{"formula": "ordered Sc₀.₄In₀.₄Ga₀.₂N", "sg": "C2/m, no. 12", "case": "(110) surface, film 12.1 angstroms in thickness", "xc": "DFT-PBEsol", "ionization potential [eV]": 4.27}
{"formula": "Hf2SnSe6", "case": "neutral Hf-on-Sn antisite in a sheet, 36-atom cell", "xc": "DFT-PBEsol", "ionization potential [eV]": 5.68}